Computed values

compound; space group; system; method; remark; shortest Mg–C interatomic distance [Å]; Mg–C distance (2nd to 4th nearest C atoms) [Å]
C; Fd-3m; Mg at a substitutional site (Mg_C), neutral charge state, spin magnetic moment 2 μ_B; hybrid DFT (HSE06); rough, as its spin state depends on the k-points; 1.82; 1.85